DFT results

1. BaSr3Ga4Si4 (P-6m2): WC (remark: doubtful: it includes the strain energy of another functional's geometry) formation energy referenced to the P-6m2 phases of SrGaSi and BaGaSi 5.025 meV/atom